Simulation summary

* amorphous HfO2 surface bearing 6.7 OH groups per nm², reaction [C4H10O3P]H* + HfI4 → [C4H10O3P]HfI3* + HI at a full inhibitor layer of butylphosphonic acid (bound by BuPO3H2 + OH* → PC4H10O3* + H2O; 3.3 per nm²), 1.19 nm² supercell, gas pressure 10 Pa: transition-state theory on optB88-vdW//r²SCAN+rVV10 (remark: not checked against measurements; one patch of a glass that a learned potential made; with estimated vibrations) log10 k in s⁻¹ for the product desorption step at 250 °C 9.9